Simulation summary

Ag3AsSe4 (P-43m), substitutional Si on the As site, 1 of 4 replaced by HSE06 → density of states within about 0.4 eV of the Fermi level 0.364 states/eV per atom
CaY2Au2AgIn3 (Imm2) by LDA → density of states within about 0.4 eV of the Fermi level 0.463 states/eV per atom
D019 Fe3Ge (P63/mmc), Pb substituting for Ge, 25% Pb by HSE06 (remark: doubtful: the cells may be in different spin or electronic states, so their differences needn't come from the stated change) → density of states within about 0.4 eV of the Fermi level 0.358 states/eV per atom, spin polarisation near the Fermi level -33.46 %, net spin moment of the cell 34.98 μB, largest spin moment on one atom 3.106 μB
HfTi3CrN4 (Cm) by r2SCAN → density of states within about 0.4 eV of the Fermi level 0.412 states/eV per atom, spin polarisation near the Fermi level -10.00 %, largest spin moment on one atom 2.056 μB, energy of mixing from Ti4CrN4 and Hf4CrN4 in the I4/m structure 16.33 meV/atom
NbWAl10 (P312), substitutional Cd on the Al site (site 2 of 5), 1 of 40 replaced by r2SCAN → density of states within about 0.4 eV of the Fermi level 0.379 states/eV per atom
LaRh2Zn5 (Immm), substitutional In on the Zn site (9-fold site), 1 of 20 replaced by HISS → density of states within about 0.4 eV of the Fermi level 0.372 states/eV per atom
Cr3Ni5 (Cmmm) by PBEsol (remark: doubtful) → density of states within about 0.4 eV of the Fermi level 1.244 states/eV per atom, spin polarisation near the Fermi level 33.44 %, largest spin moment on one atom 1.564 μB
TaNb2Ag6 (R-3m) by SOGGA → density of states within about 0.4 eV of the Fermi level 0.368 states/eV per atom, energy of mixing from NbAg2 and TaAg2 in the P6/mmm structure -0.493 meV/atom
SrCu2O3 (Pmmn), substitutional Ba on the Sr site, 1 of 8 replaced by r2SCAN+D4 → density of states within about 0.4 eV of the Fermi level 0.295 states/eV per atom
TaRh (Pmma), substitutional W on the Ta site (site 1 of 2), 1 of 12 replaced by PBEsol → density of states within about 0.4 eV of the Fermi level 0.782 states/eV per atom
CaPt6B2 (P-31m), neutral B monovacancy, 27-atom supercell by PBEsol → density of states within about 0.4 eV of the Fermi level 0.364 states/eV per atom
Zr3Ti3Au2 (Pmm2), neutral Ti-on-Zr antisite defect (site 1 of 2), 32-atom supercell by HSE12s → density of states within about 0.4 eV of the Fermi level 0.709 states/eV per atom